| compound | symmetry | system | functional | remark | result |
|---|---|---|---|---|---|
| thallium(I) fluoride-I | P4/nmm | 2D sheet, N = 2 layers | rev-vdW-DF2 | - | mean distance to the nearest neighbour 2.468 Å; height between the outermost atoms 9.381 Å; mean spacing of the layers 6.216 Å |
| YCI | - | 2D sheet | PBE | - | density of states within about 0.4 eV of the Fermi level 0.260 states/eV per atom |
| L12 Pt3Sc | - | (111) slab, 6.9 Å thick layer | PBE | - | surface energy 1.75 J/m2 |
| orthorhombic MoZrS4 | Pmma | 2D sheet, N = 2 layers | PBE+D3(BJ) | - | work function 6.16 eV |
| orthorhombic Zn4MgS4O | Imm2 | - | HSE03 | - | theoretical band gap 2.61 eV |
| rhombohedral CuLaO3 | R-3c | (11-20) slab, 11.0 Å thick layer | r2SCAN | doubtful: the cells may differ in a second way, such as a distortion that only some of them made, so their differences needn't come from the stated change | density of states within about 0.2 eV of the Fermi level 0.310 states/eV per atom |
| orthorhombic ordered PtGe0.5Si0.5 | Pmc2_1 | (010) slab, 18.0 Å thick layer | r2SCAN | - | theoretical band gap 0.00 eV |
| orthorhombic NiFeB2 | Pmc2_1 | (010) slab, 11.7 Å thick layer | MACE-MPA-0 (machine-learned potential) | - | surface energy 2.29 J/m2 |